W₂C (P-31m), beryllium impurity atoms dissolved, chemical potentials bounded by the elemental phases or spontaneous vacancy formation, competing compounds not considered by PBEsol on r²SCAN geometries (remark: the same calculation in r2SCAN missed its lab check) → equilibrium activation energy of diffusion by W vacancies, from its most stable site (W-rich) 4.27 eV, equilibrium activation energy of diffusion by W vacancies, from its most stable site (C-rich) 4.16 eV
WC (P-6m2), dissolved Ir, rich limits set by the pure elements or spontaneous vacancies, ignoring other compounds by optB86b-vdW on r²SCAN geometries (remark: the same calculation in r2SCAN missed its lab check) → equilibrium activation energy of diffusion by W vacancies, from its most stable site (W-rich) 10.08 eV, equilibrium activation energy of diffusion by W vacancies, from its most stable site (C-rich) 9.59 eV